Simulation summary

Li3PS4 [No. 121], on the lattice of Li3PSe4; r²SCAN+D3(BJ); static εr 10.5
Mg3Zn3S2Te3Se [No. 8]; r²SCAN; static εr 8.7
YSeF [No. 187]; PBEsol; static εr 17.0
tetragonal zircon BiVO4 [I41/amd]; PBEsol (remark: doubtful: two programs disagree under PBEsol); static εr 38.5 [lab value: BiVO4 (monoclinic scheelite): static permittivity = 68 (ceramic, at microwave frequency)]